crystal optics for second-harmonic generation (r²SCAN's bands, shifted to HSE06's gap) gives KB3N3F in P-6 (wavelength: 1550) a birefringence at 1550 nm of 0.308 and a shortest phase-matched harmonic of 210 nm. crystal optics for second-harmonic generation (r²SCAN+rVV10's bands, shifted to HSE06's gap) predicts that Zn2TeSe in I-42d (wavelength: 1550) has a birefringence at 1550 nm of 0.012 and a shortest phase-matched harmonic of 2454 nm. crystal optics for second-harmonic generation (r²SCAN+rVV10's bands, shifted to HSE06's gap) gives chalcopyrite GaLiTe2 (wavelength: 1550) a birefringence at 1550 nm of 0.099 and a shortest phase-matched harmonic of 774 nm. crystal optics for second-harmonic generation (r²SCAN's bands, shifted to HSE06's gap) predicts that Ag2HgI4 in I-4 (wavelength: 1550) has a birefringence at 1550 nm of 0.012 and a shortest phase-matched harmonic of 1797 nm.